BaTiTe$_3$ (P3m1) by GGA-PBEsol -> volume 32.4 Å³/atom
SrPdAuAsSb (P4/nmm) by r2SCAN+SOC -> volume 22.8 Å³/atom
SiPtGe (Pnma) by r²SCAN -> density 9.221 g/cm³, mean distance to the nearest neighbour 2.408 Å, lattice constant a 8.711 Å, lattice constant b 3.780 Å, lattice constant c 6.471 Å, mean distance from the Pt site to its 9 nearest neighbours 2.753 Å
Cr$_2$CoGe (P4/mmm) by r²SCAN -> calculated band gap 0.00 eV